1. CdZn5Te6 (P3m1): DFT-PBE volume 31 Å³/atom
2. TiSi (No. 65), -1.5% biaxial strain in the (001) plane: DFT (LDA) volume 13 Å³/atom